Simulation summary

| crystal | symmetry | case | method | remark | result |
|---|---|---|---|---|---|
| Ag1 Pd1 Sn4 | P4/mmm | - | HSE | - | average DOS within approximately ±0.2 eV of the Fermi level 0.334 states/eV per atom |
| O3 Os1 Sr1 | C2/m | (001) surface, 16.4 Å film | r2SCAN+rVV10 | - | electron affinity (EA) 4.16 eV |
| Mo4SSe5Te2 | P1 | neutral Se vacancy (site 3 of 5), 24-atom cell, from the pure elements | PET-OMat-S (machine-learned potential) | doubtful: it includes the strain energy of another functional's geometry | formation enthalpy 2.98 eV |
| As1 C1 Nb1 Ti1 | P-3m1 | - | r2SCAN+D3(BJ)-ATM | - | E_form -0.96 eV per atom |
| Ta2Mo2C3 | C2/m | (010) surface, 7.7 Å film | mBEEF | - | average DOS within approximately ±0.2 eV of the Fermi level 0.501 states/eV per atom |
| Mo1 O4 Zn1 | P2/c | Au_Mo center, 1 in 4 | SOGGA11 | doubtful: it includes the strain energy of another functional's geometry | substitution energy 10.42 eV |
| Ba1 Ga4 O7 | Pmn21 | - | mBEEF | - | computed widest DOS gap near the Fermi level E_F 3.581 eV; computed E_gap (HOMO-LUMO) 3.581 eV |
| Cd1 Se5 Sn4 | I4/m | (100) surface, 4.7 Å film | HSE | - | computed bandgap energy 0.00 eV |
| C3 Nb1 Ta3 V2 | Cm | neutral Va_Ta center (site 3 of 3), 27-atom cell | rev-vdW-DF2 | - | average DOS within approximately ±0.4 eV of the Fermi level 0.562 states/eV per atom |
| Nb1 Se1 Te1 | R3m | 2D sheet, 3 layers | MS-B86bl | doubtful | E_vac − E_F 5.23 eV |
| Ir3 V2 Zn1 | P4/mmm | (110) surface, 7.9 Å film | HSEsol | - | E_vac − E_F 5.10 eV |
| Au2 Ga2 La1 Zn1 | P-3m1 | - | GGA-PBEsol | - | average DOS within approximately ±0.2 eV of the Fermi level 0.467 states/eV per atom |
| Ca1 In2 O4 | Cmcm | neutral v_Ca center, 28-atom cell, from the pure elements | r²SCAN | - | formation enthalpy 9.81 eV |
| NiO2 | P63mc | sheet, 2 layers | LDA | - | electron affinity (EA) 7.16 eV |
| RhPt | I41/amd | (110) surface, 9.5 Å film | vdW-DF-cx | doubtful: it includes the strain energy of another functional's geometry | specific surface energy 2.77 J m⁻² |
| As1 Hg1 Sb1 Sn3 | P21/m | (010) surface, 8.2 Å film | MACE-MPA-0 (machine-learned potential) | - | specific surface energy 0.27 J m⁻² |
| Fe2 Ni1 Pd3 | - | (100)-oriented film, about 12 Å thick ({112} on the underlying tetragonal axes), with Co for the outermost Fe | GGA-PBEsol | - | E_vac − E_F 4.52 eV |
| Hf1 N2 Ti1 Zr2 | Amm2 | - | GGA-PBEsol | - | atomic volume 14.6 Å3/atom |
| Mn2Hg5 | P4/mbm | (100) surface, 4.9 Å film | r²SCAN | - | computed bandgap energy 0.00 eV |
| Br5 Ce1 Cs2 I1 | Cm | - | MS2 | doubtful: it includes the strain energy of another functional's geometry | energy relative to the composition-weighted average of Cs2CeBr6 and Cs2CeI6 in their P-3m1 forms 3.858 meV atom⁻¹ |
| H6 Ru1 Sr2 | Fm-3m | (110) surface, 5.3 Å film | TPSS | doubtful: it includes the strain energy of another functional's geometry | specific surface energy 0.65 J m⁻² |
| Mo1 Se1 Te3 V1 | C2/m | - | r2SCAN+rVV10 | - | average DOS within approximately ±0.4 eV of the Fermi level 0.570 states/eV per atom |
| Ba1 Mg2 S3 | Immm | (010) surface, 5.2 Å film | HSE | - | ionization potential 6.02 eV |
| La2 O2 Sn3 Y4 | I4/mmm | - | GGA-PBEsol | - | E_form -1.63 eV per atom |